Crystal	Symmetry	System	Theory	Remark	Largest magnetic moment on any atom after complete rigid separation [Bohr magnetons]
lead(II) telluride (PbTe)	Fm$\bar{3}$m	(111) cleavage, cleavage between adjacent Te and Pb planes spaced 1.89 Å apart	r²SCAN	may depend on the slab's thickness	0.24